DFT results

* CoTh3Te2 (C2/m): DFT (r2SCAN) bulk modulus 68 GPa
* ReAlGe (I4mm): r2SCANh calculated least direct gap 1.19 eV, calculated band gap with spin-orbit coupling 0.51 eV, density 11.22 g/cm³, energy above competing phases -52 meV/atom
* Lu2ZrO5 (Cmcm): DFT (r2SCAN) bulk modulus 159 GPa
* In3AsSe3 (Cm): HSEsol volume 29.0 Å³ per atom
* Rb2ZrTe3 (P21/c): DFT (r2SCAN) volume 39.8 Å³ per atom
* Ag2BeGeSe4 (I-42m): r2SCAN+rVV10 volume 22.7 Å³ per atom
* Ag24PdP7Te32 (P1): r2SCAN+rVV10 energy of formation 0.03 eV per atom
* Sc16Co24Ir7Pd (C2/m), (10-1) surface: DFT (r2SCAN) surface energy 2.06 J/m²
* A15 V3Sb (Pm-3n), (100) facet: DFT (r2SCAN) work function 3.86 eV
* ScTi2N2 (R-3m), (01-18) facet: r2SCAN+rVV10 work function 3.00 eV
* perovskite gadolinium scandate: DFT (r2SCAN) elongation of the equilibrium shape 1.07, flatness of the equilibrium shape 1.03, mean surface energy of the equilibrium shape 1.373 J/m², formation energy of a 5 nm particle -3.659 eV per atom
* Na2Mg5(PO4)4 (P-1): hybrid DFT (HSE06) calculated band gap 7.02 eV
* MgCdSi2P4 (I-4): DFT (r2SCAN) (remark: no self-trapped carrier was found) hole self-trapping energy 0.00 eV
* Ta3W2 (I4/mmm): r2SCAN+rVV10 energy of formation -0.09 eV per atom
* TaV2C (Cm): DFT (r2SCAN) bulk modulus 179 GPa
* Tb3Pt2In3 (P-62m): DFT (r2SCAN) bulk modulus 89 GPa
* CaCrTeO6 (P312): r2SCAN+rVV10 volume 12.4 Å³ per atom
* TlSeS2 (P1), (1-10) facet: r2SCAN+rVV10 surface energy 0.22 J/m²
* Ti4MoTe4 (I4/m): DFT (PBEsol) net moment 0.00 μB per atom
* Ca2VO4 (I4/mmm): r2SCAN+U bulk modulus 150 GPa
* Sc4Bi3Se (Cmmm), neutral selenium-site vacancy (V(Se)), Se-rich: r2SCAN+rVV10 defect formation energy 4.78 eV
* Pd6S (P-31c), (0001) surface: the study of adsorption in HSE06 (starting from r2SCAN's structures) adsorption energy of H by HSE06 -0.88 eV, adsorption energy of S by HSE06 -1.487 eV, adsorption energy of H less that of S by HSE06 0.61 eV
* Ag8Se (I4/mmm): DFT (r2SCAN) volume 17.8 Å³ per atom
* hexagonal rubidium hexafluoromanganate(IV), neutral manganese-site vacancy (V(Mn)), Mn-rich: r2SCAN+U defect formation energy 14.72 eV
* LiAlSe2 (lithium aluminum selenide) (Pna2_1), (010) facet: r2SCAN+rVV10 semilocal electron affinity 2.78 eV, semilocal ionisation energy 6.58 eV
* Cu32N (Pm-3m), no spin: DFT (r2SCAN) density 9.05 g/cm³, cohesive energy 3.86 eV/atom, states at Fermi level 0.295 per eV per atom
* TiV2O7 (Pa-3), gap: HSE06: the Bethe-Salpeter equation (on r2SCAN's bands) binding energy of the lowest singlet exciton by the Bethe-Salpeter equation 0.542 eV, height of the first bright exciton above the lowest singlet 225 meV, separation of the lowest singlet from the first that isn't dark 206 meV
* PrSnGe (Cmcm), (111) facet: r2SCAN+rVV10 work function 3.74 eV
* Li24FeNb7O28 (P1): DFT (r2SCAN) energy of formation -2.40 eV per atom
* Hf2Sb2H (C2/m): DFT (r2SCAN) energy of formation -0.60 eV per atom
* Y6BiS3 (P21/m): DFT (r2SCAN) volume 25.8 Å³ per atom
* Ti16C5N3 (Cm): DFT (r2SCAN) shear modulus 84 GPa, Young's modulus 216 GPa